{"compound": "orthorhombic Mg2Cu", "space_group": "#70", "system": "based on the r2SCAN crystal structure", "method": "RPA", "cohesive energy (E_c) [eV atom⁻¹]": 2.10}